Calculated properties

We ran DFT-r2SCAN on ScZr2Co3 in P4/mmm and found that its mean interband ε2 from 800 to 2500 nm is 15.